Task: estimate the r²SCAN result for ZrWAl [Imma].
Answer: states at the Fermi level 0.75 per eV per atom

Task: estimate the r²SCAN result for orthorhombic Ru$_2$GeAs [#26].
Answer: states at the Fermi level 0.36 per eV per atom